- Pb2Pd(110) slab (I4/mcm, no. 140): RPBE RPBE adsorption energy of H 0.07 eV, *CO adsorption energy ΔE from RPBE -0.49 eV, H adsorption energy minus CO adsorption energy (RPBE) 0.56 eV
- Ta5W3 (P4/mmm): RPBE RPBE adsorption energy of H -0.84 eV
- DyAuGe (P63mc), (10-12) surface: RPBE RPBE adsorption energy of H -0.392 eV, *CO adsorption energy ΔE from RPBE -0.69 eV, H adsorption energy minus CO adsorption energy (RPBE) 0.29 eV
- Y3Ni (Pnma), (010) surface: RPBE RPBE adsorption energy of H -1.00 eV
- Pd4GeSb(114) slab (Pnma, no. 62), slab: large: RPBE RPBE adsorption energy of H -0.25 eV, RPBE adsorption energy of S -0.515 eV, difference in energy of adsorption (H minus S) at the GGA-RPBE level 0.26 eV
- H-phase Ti2CS(0001) slab: RPBE RPBE adsorption energy of H -0.77 eV, *OH adsorption energy ΔE from RPBE -1.89 eV, H adsorption energy minus OH adsorption energy (RPBE) 1.12 eV
- Zn3Fe2(001) slab (I4/mmm, no. 139): RPBE RPBE adsorption energy of H 0.25 eV
- Ti2Ge(001) slab (I4/mcm, no. 140), slab: large: RPBE RPBE adsorption energy of H -0.90 eV, RPBE adsorption energy of N -1.87 eV, difference in energy of adsorption (H minus N) at the GGA-RPBE level 0.98 eV